DFT results

* C4H4Li2O6 (space group C2): r2SCAN+rVV10 shifted to the HSE06 gap threshold energy for direct absorption of 1 per micrometer 6.50 eV, calculated absorption onset relative to the band gap 0.16 eV, threshold energy for direct absorption of 10 per micrometer 6.57 eV, α_dir(589 nm) 0.00 per μm, ideal PCE at 0.5 μm absorber thickness (direct transitions only) 0.0 %
* C5H5Ag2Cl2NS (space group No. 14): r2SCAN+rVV10 shifted to the HSE06 gap threshold energy for direct absorption of 1 per micrometer 2.78 eV, calculated absorption onset relative to the band gap 0.02 eV, threshold energy for direct absorption of 10 per micrometer 2.78 eV, α_dir(589 nm) 0.00 per μm, ideal PCE at 0.5 μm absorber thickness (direct transitions only) 7.4 %
* Cl3F (space group Cmc21): r2SCAN+rVV10 shifted to the HSE06 gap threshold energy for direct absorption of 1 per micrometer 4.17 eV, calculated absorption onset relative to the band gap 0.37 eV, threshold energy for direct absorption of 10 per micrometer 4.52 eV, α_dir(589 nm) 0.00 per μm, ideal PCE at 0.5 μm absorber thickness (direct transitions only) 0.0 %
* ordered Cs0.6Rb0.4I (space group No. 12): r2SCAN+rVV10 shifted to the HSE06 gap threshold energy for direct absorption of 1 per micrometer 4.96 eV, calculated absorption onset relative to the band gap 0.02 eV, threshold energy for direct absorption of 10 per micrometer 5.48 eV, α_dir(589 nm) 0.00 per μm, ideal PCE at 0.5 μm absorber thickness (direct transitions only) 0.0 %
* KSc(SO4)2 (space group No. 164): r2SCAN shifted to the HSE06 gap threshold energy for direct absorption of 1 per micrometer 6.27 eV, calculated absorption onset relative to the band gap 0.15 eV, threshold energy for direct absorption of 10 per micrometer 6.58 eV, α_dir(589 nm) 0.00 per μm, ideal PCE at 0.5 μm absorber thickness (direct transitions only) 0.0 %
* C17H12F12N12 (space group No. 82): r2SCAN+rVV10 shifted to the HSE06 gap threshold energy for direct absorption of 1 per micrometer 6.30 eV, calculated absorption onset relative to the band gap 0.02 eV, threshold energy for direct absorption of 10 per micrometer 6.39 eV, α_dir(589 nm) 0.00 per μm, ideal PCE at 0.5 μm absorber thickness (direct transitions only) 0.0 %
* NaNdTiO4 (space group P4/nmm): r2SCAN shifted to the HSE06 gap (remark: 4f levels left out) threshold energy for direct absorption of 1 per micrometer 4.55 eV, calculated absorption onset relative to the band gap 0.26 eV, threshold energy for direct absorption of 10 per micrometer 5.66 eV, α_dir(589 nm) 0.00 per μm, ideal PCE at 0.5 μm absorber thickness (direct transitions only) 0.0 %
* C14H8O3 (space group No. 18): r2SCAN+rVV10 shifted to the HSE06 gap threshold energy for direct absorption of 1 per micrometer 3.99 eV, calculated absorption onset relative to the band gap 0.12 eV, threshold energy for direct absorption of 10 per micrometer 4.24 eV, α_dir(589 nm) 0.00 per μm, ideal PCE at 0.5 μm absorber thickness (direct transitions only) 0.0 %